DFT results

When ordered BiSb$_{0.5}$As$_{0.5}$ (Fd-3m, No. 227) is calculated with r2SCAN+rVV10, the total magnetic moment per atom is 0.00 μB per atom.
We ran GGA-PBEsol on Sc$_{2}$Al$_{5}$Si (P4/mmm, No. 123) and found that its formation energy from the elements is -0.45 eV per atom.